| compound | symmetry | case | method | result |
|---|---|---|---|---|
| Mg13InTe7Se7 | P1, triclinic | (010)-oriented surface | r²SCAN | surface energy γ 0.48 J m-2 |
| CuAl2PN4 | I-42m | - | r²SCAN+rVV10 | net magnetization 0.00 μB/atom |
| Ti2TaNbC4 | P2/c, monoclinic | Cu as a dilute alloying solute | r²SCAN | Cu solution enthalpy 3.02 eV; ΔH_sol(Cu) at saturation 3.02 eV; ΔV per Cu atom 8.7 Å3; change in heat of solution ΔH_sol on going from the elemental reference to saturation 0.00 eV |
| Cs2InBr5 | Pnma, orthorhombic | - | r²SCAN+rVV10 | ΔHf -1.59 eV atom⁻¹ |